DFT results

Task: estimate the r2SCAN meta-GGA result for trigonal Hf₆C₂N₃ [#162].
Answer: surface energy γ of the lowest-energy face in its most stable termination at the nitrogen-rich limit 1.90 J/m^2 and electron work function for the energetically most favorable surface orientation and termination in the nitrogen-rich limit 4.05 eV

Measurements on BaSiO3 (P212121) find a formation enthalpy of -1620.5 kJ/mol (298 K).
Task: estimate the r2SCAN+rVV10 result for cubic perovskite barium metasilicate.
Answer: enthalpy of formation -2.83 eV atom⁻¹